Ru substituting for Al at the Σ5 (210)[001] symmetric tilt grain boundary in CsCl-type RuAl, substituting on the most open Al site, one antisite atom per 1.19 nm² by r2SCAN meta-GGA (remark: not checked against measurements) -> energy change on moving the solute from a substitutional site in bulk RuAl to the segregation site -0.53 eV